Calculated properties

Hf3CN2 in P2/m, O_N (site 1 of 3), site fraction 1/8 | MACE-MPA-0 (machine-learned potential) | substitution energy E_sub: -1.37 eV
IrSn4 in Ccce, (001) surface, 9.5 Å film | PBEsol | surface energy σ: 1.08 J/m2